Zr6CN3 (space group R3) / r²SCAN / field gradient Vzz (C) 0.06 ×10²¹ V/m² / field gradient's asymmetry (C) 0.00
RbNaAsH (space group No. 156) / r2SCAN+rVV10 / hole mass (in the ab plane) 1.3 m_e / hole mass (along c) 2.9 m_e
C$_{13}$H$_{9}$ClFNO (space group No. 9) / r2SCAN+rVV10 / energy above hull 274 meV/atom / cohesive energy 5.22 eV/atom / density 1.52 g/cm³
TiTaCrCo (space group No. 216) / r²SCAN / formation energy -0.09 eV per atom
Y$_{12}$MgNi$_{6}$ (space group No. 204) / r²SCAN / highest NQR line (Ni) 12.3 MHz
Cl (space group Cmce) / r2SCAN+rVV10 / electron mass (along c) 1.2 m_e / electron mass (along b) 3.7 m_e / electron mass (along a) 11 m_e
Sr$_{2}$EuTeO$_{6}$ (space group No. 14) / r²SCAN / resistivity times mean free path along worst axis 520 ×10⁻¹⁶ Ω m² / spin polarisation of current 95 %
Ti$_{3}$VN$_{4}$ (space group No. 221) / r²SCAN / plasma frequency 3.52 eV / rms Fermi velocity 3.89 ×10⁵ m/s / resistivity times mean free path 16.2 ×10⁻¹⁶ Ω m²
La$_{5}$TeS$_{4}$ (space group No. 71) / r2SCAN+rVV10 / width of hyperbolic range 0.00 eV / mean interband ε2 from 800 to 2500 nm 6.8
Bi$_{2}$Se$_{2}$S (space group No. 166) / HSE06 + spin-orbit coupling / electron mass in the lightest direction 0.080 m_e / electron mass in the heaviest direction 0.24 m_e / electron density of states mass 0.092 m_e / effective density of conduction states at 300 K 7e+17 per cm³ / hole mass 0.18 m_e / hole mass in the lightest direction 0.15 m_e
CsPbInBr$_{6}$ (space group No. 149) / r2SCAN+rVV10 / nearest neighbours (In–Br) 2.69 Å / nearest neighbours (Pb–Br) 3.02 Å / nearest neighbours (Cs–Br) 3.55 Å
Gd4GaSbS9 (space group Aea2) / r²SCAN / electron mass (along b) 4.9 m_e / electron mass (along c) 5.7 m_e / electron mass (along a) 10 m_e
MgCd$_{5}$Cl$_{12}$ (space group No. 12) / HSE06 / computed band gap 5.14 eV
Sr$_{2}$Pd$_{4}$Al$_{3}$ (space group No. 64) / r²SCAN / formation energy -0.74 eV per atom
LaAuAs2 (space group P4/nmm) / r²SCAN / band centre from the Fermi level (filled shells, As 4s) -10.54 eV / electrons per atom (filled shells, As 4p) 3.6 / band centre from the Fermi level (filled shells, As 4p) -2.59 eV
W$_{5}$Mo$_{4}$ (space group No. 12) / r²SCAN / formation energy 0.00 eV per atom